{"compound": "Na2BeGeSb2", "space_group": "P3m1", "method": "DFT-LDA", "energy at which optical absorption first reaches 10 per micrometre [eV]": 1.445, "589 nm reflectivity [%]": 48.62, "index of refraction n for 589 nm light": 4.341, "optical constant k at λ = 589 nm": 2.296, "index of refraction n for 193 nm light": 0.780, "optical constant k at λ = 193 nm": 2.076}
{"compound": "monoclinic NaBe2Zn2P3", "space_group": "C2/m", "system": "ordered, space group R-3m, 67% unlike pairs", "method": "GGA-PBEsol", "energy at which optical absorption first reaches 10 per micrometre [eV]": 2.388, "589 nm reflectivity [%]": 33.28, "index of refraction n for 589 nm light": 3.685, "optical constant k at λ = 589 nm": 0.380, "index of refraction n for 193 nm light": 1.047, "optical constant k at λ = 193 nm": 2.600}